r2SCAN meta-GGA gives Cs3PaF8 (space group #15) a mean Bader charge (Cs) of 0.94 e, a mean Bader charge (Pa) of 3.30 e and a mean Bader charge (F) of -0.76 e. r2SCAN meta-GGA predicts that VSn4 (space group #229) has a colour CIELAB (L*) of 79, a colour CIELAB (a*) of 7, a colour CIELAB (b*) of -3 and a colour CIELAB (C*) of 7. r2SCAN meta-GGA gives Ti3Au2Ga (space group #123) a states at the Fermi level of 0.56 per eV per atom. r2SCAN meta-GGA predicts that ScPt6Ga (space group #123) has a resistivity times mean free path along worst axis of 11.6 ×10⁻¹⁶ Ω m².